Task: estimate the r²SCAN result for the (110) surface plane of tetragonal AuZr3 (P4/mmm, No. 123) (4.5 Å film).
Answer: surface energy per unit area 1.61 J/m^2

Q: What does optPBE-vdW give for orthorhombic NiCoFe (Pnma, No. 62) (remark: doubtful: it includes the strain energy of another functional's geometry)?
A: The formation enthalpy is 0.03 eV per atom.

Task: estimate the revTPSS result for cubic In3LiRu8Nb4 (Pm-3m, No. 221) (remark: doubtful: it includes the strain energy of another functional's geometry).
Answer: formation enthalpy -0.18 eV per atom

Q: What does HISS give for tetragonal RhMnBaP2 (I-4m2, No. 119)?
A: The D(E) averaged from about 0.2 eV below to about 0.2 eV above EF is 0.357 states/eV per atom.

Task: estimate the vdW-DF2 result for neutral P on the Al site in monoclinic Al2Ga2P3Sb (C2, No. 5) (32-atom cell, from the pure elements).
Answer: formation enthalpy 2.86 eV

Q: What does HSE give for SrPd2Zn (C2/m)?
A: The D(E) averaged from about 0.4 eV below to about 0.4 eV above EF is 0.276 states/eV per atom.

Task: estimate the GGA-PBEsol result for Sb substituting for Pb in PbSn2S3 (P-3m1) (1 in 4).
Answer: a-axis lattice constant 4.140 Å, lattice parameter c 9.870 Å, avg. dopant–NN distance (6 neighbors) 2.835 Å and ΔV/V (per-atom volumes) 0.774 %

Task: estimate the SG4 result for monoclinic Mg3Ag2Y2 (C2/m, No. 12).
Answer: formation enthalpy -0.23 eV per atom

Q: What does MS2 give for cubic Ga2MgCa (Fm-3m, No. 225)?
A: The formation enthalpy is -0.31 eV per atom.

Q: What does SCAN give for the neutral Na self-interstitial in hexagonal Y3NaSiS7 (P63, No. 173) (24-atom cell)?
A: The total magnetic moment per cell is 0.999 μB and the largest local magnetic moment (spin contribution) is 0.315 μB.

Q: What does r2SCAN+D3(BJ) give for the (001) surface of NbPt2Pd6 (C2/m) (17.7 Å film)?
A: The electron work function is 4.94 eV.

Task: estimate the HSEsol result for orthorhombic Au2Rb2SeTe (Amm2, No. 38).
Answer: CBM effective mass 0.49 m_0